DFT results

According to PET-OMat-S (machine-learned potential), ordered Cs3AuI1.5Br0.5 in C2, No. 5 has a volume of 56 Å³ per atom. According to MACE-MPA-0 (machine-learned potential), delafossite YCuO2 in R-3m (-1% biaxial strain in the (11-20) plane) has a volume of 16 Å³ per atom.